Calculated properties

The band of the rock of CH3 bonded to Si (the highest in wavenumber of 3 such; 3 modes per cell) at the reacting site before the step O-SiMe3* + SiH(NMe2)3 → O-SiH(NMe2)2* + SiMe3(NMe2) (earlier: SiMe3(NMe2) binds at O-H and loses NMe2 as HNMe2) on α-cristobalite SiO2(101) with 4.9 single silanols per nm² (1.6 nm² cell) was studied in r2SCAN+rVV10 (remark: not checked against measurements), where its infrared intensity (per cell, field normal to the surface) equals 36 km/mol.